First-principles data

amorphous Si3N4 surface with 4.3 NH2 nm⁻² and 4.3 NH nm⁻², reaction MoOF4 → MoOF3* + F*, cell footprint 1.16 nm², gas pressure set to 10 Pa
functional: transition-state theory on rev-vdW-DF2//r2SCAN+rVV10
remark: this method missed its lab check on sticking probabilities; an electron probably moves on adsorption; its edge-sharing tetrahedra may be unusually reactive; one patch of a glass that a learned potential made; the slab has a lower form; with estimated vibrations
lg(k/s⁻¹) for the reaction starting from the adsorbed state, 250 °C: 2.5

amorphous SiO2 with 4.1 OH per nm², reaction WF6 → WF5* + F* at a full inhibitor layer of acetic acid (bound by AcOH + OH* → C2H3O2* + H2O; 3.4 per nm²), 1.45 nm² cell, gas at 10 Pa
functional: transition-state theory on ωB97M-V//r2SCAN+rVV10
remark: not checked against measurements; one patch of a glass that a learned potential made; the slab has a lower form; with estimated vibrations
lg(k/s⁻¹) for the reaction starting from the adsorbed state, 400 °C: 3.4

a-Al2O3 surface terminated by OH (7.2 nm⁻²), with Ru(dmbd)(CO)2 chemisorbed through loss of CO from Ru(dmbd)(CO)3, reaction Ru(dmbd)(CO)2* + H2 → RuH(CO)2(dmbd·H)*, cell footprint 1.11 nm², gas pressure set to 10 Pa
functional: transition-state theory on optB88-vdW//r2SCAN+rVV10
remark: not checked against measurements; a higher saddle may lie on the way; an unconfirmed saddle; from a constrained structure, not a true saddle; one patch of a glass that a learned potential made; the slab has a lower form
lg(k/s⁻¹) for the reaction starting from the adsorbed state, 250 °C: 0.0

OH-terminated amorphous HfO2 (6.7 OH nm⁻²), reaction HfCl4 → HfCl3* + Cl* at a full inhibitor layer of ethanol (bound by EtOH + OH* → C2H5O* + H2O; 5.9 per nm²), less one molecule per cell,, cell footprint 1.19 nm², gas pressure set to 10 Pa
functional: transition-state theory on rev-vdW-DF2//r2SCAN+rVV10
remark: not checked against measurements; one patch of a glass that a learned potential made; the top may be a constrained point on the way into the layer; with estimated vibrations
lg(k/s⁻¹) for the reaction starting from the adsorbed state, 250 °C: 10.2